Computed values

Compound; System; Functional; Remark; Result
reaction Ru(hfac)2(CO)2* → Ru(hfac)2(CO)* + CO* on Ru(0001) precovered with 12.6 Si per nm²; 1.59 nm² cell, hfac: hexafluoroacetylacetonate; harmonic transition-state theory on optB88-vdW//rev-vdW-DF2; "the same calculation in rev-vdW-DF2 missed its lab check on clean surfaces' barriers; the layer has a lower arrangement that the search missed; the surface itself rearranges; the search may have missed a lower arrangement of the layer; may be too fast, as any rise to the separated fragments isn't counted"; log10 of the reactive sticking coefficient at 300 °C -3.2
reaction Al(CH3)3* → Al(CH3)2* + CH3* on Al/Ni-terminated NiAl(110) precovered with 2.4 dmap per nm²; 1.64 nm² cell, dmap: 1-dimethylamino-2-propoxide; harmonic transition-state theory on rev-vdW-DF2; "this method missed its lab check on clean surfaces' barriers; the layer has a lower arrangement that the search missed; the saddle has no imaginary mode on a rigid slab; any barrier to entering the layer is left out"; log10 of the reactive sticking probability at 300 °C, assuming no blocking by the layer -6.1
N₂H₄(ads) → NH₂NH(ads) + H(ads) on MeCp-covered Rh(211) (1.7 MeCp/nm²); simulation cell of 1.78 nm² in the surface plane; harmonic transition-state theory on RPBE//rev-vdW-DF2; "the layer has a lower arrangement that the search missed; any barrier to entering the layer is left out"; log10 of the reactive sticking probability at 300 °C, assuming no blocking by the layer -3.0
SiH₃N(CH₃)₂* dissociation to SiH₂N(CH₃)₂* + H* on the (101̄2) face of Si-terminated TaSi₂ carrying 3.9 N(CH₃)₂ per nm²; simulation cell of 1.53 nm² in the surface plane; harmonic transition-state theory on optB88-vdW//rev-vdW-DF2; "the same calculation in rev-vdW-DF2 missed its lab check on clean surfaces' barriers; the layer rearranges into a higher form than its reference, and a lower one may exist; any barrier to entering the layer is left out; no saddle, as the path falls straight to the products; may be too fast, as any rise to the separated fragments isn't counted"; log10 of the reactive sticking probability at 300 °C, assuming no blocking by the layer -3.5
SiCl₄* dissociation to SiCl₃* + Cl* on the (111) face of Si-terminated NiSi₂ carrying 5.2 CH₂CHCH₂ per nm²; simulation cell of 1.15 nm² in the surface plane; harmonic transition-state theory on r2SCAN+rVV10//rev-vdW-DF2; "the same calculation in rev-vdW-DF2 missed its lab check on clean surfaces' barriers; the layer has a lower arrangement that the search missed; the surface itself rearranges; the search may have missed a lower arrangement of the layer; the barrier may be too low, as DFT didn't follow the whole path; may be too fast, as any rise to the separated fragments isn't counted"; log10 of the reactive sticking probability at 300 °C, assuming no blocking by the layer -19.9
reaction Co(tmeda)Cl2* → Co(CH3N(CH2)CH2CH2N(CH3)CH3)Cl2* + H* on Si-terminated CoSi2(111) precovered with 6.1 I per nm²; 1.49 nm² cell, tmeda: tetramethylethylenediamine; harmonic transition-state theory on optB88-vdW//rev-vdW-DF2; "the same calculation in rev-vdW-DF2 missed its lab check on clean surfaces' barriers; the layer rearranges into a higher form than its reference, and a lower one may exist; the search may have missed a lower arrangement of the layer; the barrier may be too low, as DFT didn't follow the whole path; may be too fast, as any rise to the separated fragments isn't counted"; log10 of the reactive sticking probability at 300 °C, assuming no blocking by the layer -12.5
reaction Cu(hfac)(cod)* → Cu(cyclo[CH2CH2CHCHCH2CHCHCH])(hfac)* + H* on Al-terminated θ-CuAl2(001) precovered with 1.6 hfac per nm²; 1.83 nm² cell, cod: 1,5-cyclooctadiene, hfac: hexafluoroacetylacetonate; harmonic transition-state theory on optB88-vdW//rev-vdW-DF2; "the same calculation in rev-vdW-DF2 missed its lab check on clean surfaces' barriers; the barrier may be far too high, as the path may not begin at the reactant's lowest pose; the surface itself rearranges; the layer rearranges into a higher form than its reference, and a lower one may exist; the barrier may be too low, as DFT didn't follow the whole path; may be too fast, as any rise to the separated fragments isn't counted"; log10 of the reactive sticking probability at 300 °C, assuming no blocking by the layer 0.0
bond scission step Al(CH₃)₂Cl* → Al(CH₃)₂* + Cl* on the Al/Ir-terminated (110) facet of IrAl decorated with Al adatoms at 3.9 nm⁻²; simulation cell of 1.02 nm² in the surface plane; harmonic transition-state theory on RPBE//rev-vdW-DF2; may be too fast, as any rise to the separated fragments isn't counted; log10 of the reactive sticking coefficient at 300 °C 0.0
the reaction Ir(MeCp)(cod)* → Ir(cyclo[CCH2CH2CHCHCH2CH2CH])(MeCp)* + H* on Ir(111) precovered with 5.0 O per nm²; 1.61 nm² cell, cod: 1,5-cyclooctadiene; harmonic transition-state theory on rev-vdW-DF2; "this method missed its lab check on clean surfaces' barriers; any barrier to entering the layer is left out"; log10 of the reactive sticking probability at 300 °C, assuming no blocking by the layer 0.0
SiH₃CH₃* → CH₃* + SiH₃* on silicon-terminated tetragonal MoSi₂(112) with 4.0 preadsorbed PF₃/nm²; simulation cell of 1.24 nm² in the surface plane; harmonic transition-state theory on RPBE//rev-vdW-DF2; "the layer has a lower arrangement that the search missed; counts from the reactant's rearranged layer; the top may be too high, as its layer is in a higher form than the reactant's; the search may have missed a lower arrangement of the layer; only an estimate, as no saddle converged"; log10 of the reactive sticking probability at 300 °C, assuming no blocking by the layer -21.7
the reaction SiH4* → SiH3* + H* on Ru/Si-terminated CsCl-type RuSi(110) precovered with 13.4 O per nm²; 0.97 nm² cell; harmonic transition-state theory on rev-vdW-DF2; "this method missed its lab check on clean surfaces' barriers; the layer has a lower arrangement that the search missed; the surface itself rearranges; counts from the reactant's rearranged layer; the top may be too high, as its layer is in a higher form than the reactant's; may include a further rebuilding of the surface; DFT didn't follow the whole path; an earlier saddle may be higher"; log10 of the reactive sticking probability at 300 °C, assuming no blocking by the layer -6.5
reaction RuH₂(PF₃)₄* → RuH(PF₃)₄* + H* on Al-terminated RuAl(100) precovered with 13.6 H per nm²; simulation cell of 1.61 nm² in the surface plane; harmonic transition-state theory on optB88-vdW//rev-vdW-DF2; "the same calculation in rev-vdW-DF2 missed its lab check on clean surfaces' barriers; any barrier to entering the layer is left out; only an estimate, as no saddle converged; may be too fast, as any rise to the separated fragments isn't counted"; log10 of the reactive sticking probability at 300 °C, assuming no blocking by the layer 0.0
Si₂H₆* → 2 SiH₃* reaction on silicon-terminated NbSi₂(101̄2) carrying a 7.8 nm⁻² CH₃O precoverage; simulation cell of 1.53 nm² in the surface plane; harmonic transition-state theory on r2SCAN+rVV10//rev-vdW-DF2; "the same calculation in rev-vdW-DF2 missed its lab check on clean surfaces' barriers; the surface itself rearranges; the barrier may be too low, as DFT didn't follow the whole path"; log10 of the reactive sticking probability at 300 °C, assuming no blocking by the layer -28.0
reaction Ni(CH2CHCH2)2* → Ni(CH2CHCH2)* + CH2CHCH2* on Ni-terminated δ-Ni2Si(100) (axes b < a < c) precovered with 22.9 Ni per nm²; simulation cell of 1.05 nm² in the surface plane; harmonic transition-state theory on RPBE//rev-vdW-DF2; "no saddle, as the path falls straight to the products; may be too fast, as any rise to the separated fragments isn't counted"; log10 of the reactive sticking coefficient at 300 °C 0.0
dissociation of adsorbed Si₂Cl₆ into adsorbed SiCl₂SiCl₃ and adsorbed Cl on the Si-terminated (011) surface of PtSi (b < a < c setting) precovered with 15.8 Si per nm²; simulation cell of 1.58 nm² in the surface plane; harmonic transition-state theory on RPBE//rev-vdW-DF2; "the search may have missed a lower arrangement of the layer; DFT didn't follow the whole path; may be too fast, as any rise to the separated fragments isn't counted"; log10 of the reactive sticking coefficient at 300 °C -16.5
bond scission step SiH₃Cl* → SiH₂Cl* + H* on the Ni/Si-terminated (111) facet of NiSi decorated with Ni adatoms at 7.8 nm⁻²; simulation cell of 1.16 nm² in the surface plane; harmonic transition-state theory on optB88-vdW//rev-vdW-DF2; "the same calculation in rev-vdW-DF2 missed its lab check on clean surfaces' barriers; the saddle is mainly another motion than the bond's breaking"; log10 of the reactive sticking coefficient at 300 °C 0.0
BH₃* dissociation to BH₂* + H* on Br/Mo(321) with 7.2 Br atoms/nm²; simulation cell of 1.11 nm² in the surface plane; harmonic transition-state theory on r2SCAN+rVV10//rev-vdW-DF2; "the same calculation in rev-vdW-DF2 missed its lab check on clean surfaces' barriers; any barrier to entering the layer is left out"; log10 of the reactive sticking probability at 300 °C, assuming no blocking by the layer 0.0
reaction Ti(C6H6)2* → Ti(cyclo[CCHCHCHCHCH])(C6H6)* + H* on Si-terminated C54-TiSi2(111) precovered with 8.8 Cl per nm²; simulation cell of 1.82 nm² in the surface plane; harmonic transition-state theory on optB88-vdW//rev-vdW-DF2; "the same calculation in rev-vdW-DF2 missed its lab check on clean surfaces' barriers; the layer has a lower arrangement that the search missed; the barrier may be far too high, as the path may not begin at the reactant's lowest pose; the surface itself rearranges; the layer rearranges into a higher form than its reference, and a lower one may exist; may include a further rebuilding of the surface; any barrier to entering the layer is left out; only an estimate, as no saddle converged; may be too fast, as any rise to the separated fragments isn't counted"; log10 of the reactive sticking probability at 300 °C, assuming no blocking by the layer -0.2
reaction RhF₆* → RhF₅* + F* on Si-terminated MnP-type RhSi(011) (axes b < a < c) precovered with 7.6 I per nm²; simulation cell of 1.58 nm² in the surface plane; harmonic transition-state theory on RPBE//rev-vdW-DF2; "the layer rearranges into a higher form than its reference, and a lower one may exist; any barrier to entering the layer is left out; may be too fast, as any rise to the separated fragments isn't counted"; log10 of the reactive sticking probability at 300 °C, assuming no blocking by the layer 0.0
the reaction TaCl5* → TaCl4* + Cl* on Al-terminated Al3Ta(110) precovered with 4.3 I per nm²; 1.4 nm² cell; harmonic transition-state theory on optB88-vdW//rev-vdW-DF2; "the same calculation in rev-vdW-DF2 missed its lab check on clean surfaces' barriers; any barrier to entering the layer is left out"; log10 of the reactive sticking probability at 300 °C, assuming no blocking by the layer -1.8
reaction CoCp(CO)2* → CoCp(CO)* + CO* on Co/Si-terminated CoSi(100) precovered with 14.1 Si per nm²; simulation cell of 1.56 nm² in the surface plane; harmonic transition-state theory on RPBE//rev-vdW-DF2; "the surface itself rearranges; only an estimate, as no saddle converged; may be too fast, as any rise to the separated fragments isn't counted"; log10 of the reactive sticking coefficient at 300 °C -12.0